Simulation summary

N(O) in Ga1 In1 O4 Zn1 in R3m (ordered model, (3 Ga + 1 Zn)-coordinated O site, charge -1, no free-carrier scattering, 1e20 defects/cm³, 300 K, relaxation-time approximation) was studied in HSE06 (partly with r2SCAN force constants) + T-matrix and Boltzmann transport (remark: the same calculation in r2SCAN missed its lab check on dopants that give free carriers; the defect's scattering is probably a little low; the real, disordered material conducts heat much less well), where its MFP at the 50% point of the phonon thermal conductivity accumulation function equals 150 nm.